Calculated properties

Calculations on the O self-interstitial (O_i) in monoclinic TeO2 (C2/c, no. 15) with HSE06 (remark: further charges may be stable) yield a (-2/0) thermodynamic transition level above the valence band edge of 2.12 eV and a (-2/0) thermodynamic transition level below the conduction band edge of 1.65 eV.
Calculations on S on O's site in SrSeO3 (P21/c) (site 4e at 0.35 -0.06 0.77) with r²SCAN+rVV10 with HSE06 band edges (remark: further charges may be stable) yield a (0/+1) thermodynamic transition level above the valence band edge of 1.02 eV and a (0/+1) thermodynamic transition level below the conduction band edge of 4.86 eV.
Calculations on a missing Be atom (V_Be) in cubic Cd3BeSe4 (P-43m, no. 215) with HSE06 (remark: further charges may be stable) yield a (0/+2) thermodynamic transition level above the valence band edge of 0.60 eV, a (0/+2) thermodynamic transition level below the conduction band edge of 1.52 eV, a (-2/0) thermodynamic transition level above the valence band edge of 0.74 eV and a (-2/0) thermodynamic transition level below the conduction band edge of 1.39 eV.
Calculations on a missing In atom (V_In) in monoclinic BaIn2O4 (P2_1/m, no. 11) (site 2e at 0.84 0.25 0.89) with r²SCAN with HSE06 band edges yield a (-2/0) thermodynamic transition level above the valence band edge of 1.46 eV, a (-2/0) thermodynamic transition level below the conduction band edge of 2.24 eV, a (-3/-2) thermodynamic transition level above the valence band edge of 1.82 eV and a (-3/-2) thermodynamic transition level below the conduction band edge of 1.88 eV.
Calculations on the La-Mg pair (La_Hf–Mg_Hf) in ferroelectric orthorhombic HfO2 with PBE0 (remark: the host may rearrange around La_Hf–Mg_Hf(+2); the host may rearrange around La_Hf–Mg_Hf(+1)) yield a (+1/+2) thermodynamic transition level above the valence band edge of 0.74 eV.
With r²SCAN with HSE06 band edges, we obtain for a Mg dopant on a Sc site (Mg_Sc) in double perovskite Ba2ScTaO6 a (-1/0) thermodynamic transition level above the valence band edge of 0.56 eV and a (-1/0) thermodynamic transition level below the conduction band edge of 4.10 eV.
With DD-RSH-CAM, we obtain for a N dopant on a Ge site (N_Ge) in monoclinic Ge7Si9 (Pm, no. 6) (site 1b at 0.38 0.5 1.0) a (-1/0) thermodynamic transition level above the valence band edge of 0.57 eV and a (-1/0) thermodynamic transition level below the conduction band edge of 0.35 eV.
With HSE06, we obtain for a H interstitial defect (H_i) in monoclinic Ba(BF4)2 (C2/m, no. 12) a (-1/+1) thermodynamic transition level above the valence band edge of 6.28 eV and a (-1/+1) thermodynamic transition level below the conduction band edge of 4.34 eV.
With r²SCAN with HSE06 band edges, we obtain for a Pt dopant on an Al site (Pt_Al) in AlN a (-1/0) thermodynamic transition level above the valence band edge of 3.04 eV, a (-1/0) thermodynamic transition level below the conduction band edge of 2.56 eV, a (-2/-1) thermodynamic transition level above the valence band edge of 3.75 eV, a (-2/-1) thermodynamic transition level below the conduction band edge of 1.85 eV, a (-3/-2) thermodynamic transition level above the valence band edge of 4.38 eV and a (-3/-2) thermodynamic transition level below the conduction band edge of 1.22 eV.
With r²SCAN with HSE06 band edges, we obtain for a Na dopant on a K site (Na_K) in alpha-KHF2 a (0/+1) thermodynamic transition level above the valence band edge of 2.75 eV and a (0/+1) thermodynamic transition level below the conduction band edge of 6.64 eV.
With HSE06, we obtain for a Mg dopant on a Li site (Mg_Li) in rhombohedral Li4SrP2 (R-3m, no. 166) (site 6c at 0 0 0.14) a (0/+1) thermodynamic transition level above the valence band edge of 1.62 eV and a (0/+1) thermodynamic transition level below the conduction band edge of 0.03 eV.
Calculations on Ag vacancy in BaSrAg2Te2F2 (P4mm) with r²SCAN with HSE06 band edges yield a (-1/0) thermodynamic transition level above the valence band edge of 0.07 eV and a (-1/0) thermodynamic transition level below the conduction band edge of 2.22 eV.